Simulation summary

crystal	symmetry	system	measured	theory	result
cubic PdAsSe (110)	No. 198	Se-terminated, with Pd2AsSe beneath	-	DFT-r2SCAN	surface relaxation Δz of the outer Se atoms (relative to the slab center, outward positive) 0.00 Å
orthorhombic UO2Cl	No. 63	-	UO2Cl (phase not stated): formation enthalpy = -3.0344 eV/atom (298.15 K)	r2SCAN+rVV10	ΔEf -3.10 eV atom⁻¹
Cu2ZnGeTe3.75S0.25	No. 82	disordered solid solution	-	r2SCAN+rVV10	atomic volume 26.2 A^3/atom
rhombohedral Ba3Al3P5 (0001)	No. 167	terminated by 3 Ba, with 3 P beneath, from the bulk band edges	-	DFT-HSE06	electron affinity (EA) 1.19 eV